Ir(111) with one fcc-bound O atom per four top-layer Ir atoms (2×2 periodicity), surface Ir atom (bonded to 9 Ir, and to N of the adsorbate; 1.1 Å below the adsorbate-free surface's top heavy atom) beside intact adsorbed trisilylamine, at a coverage of 0.98/nm² by r2SCAN on r2SCAN+rVV10 geometries (remark: at best metastable, as a reacted form is lower) -> Bader charge of Ir (ground state) 0.07 e, Bader charge of Ir (with the core hole, counting its charge) -0.09 e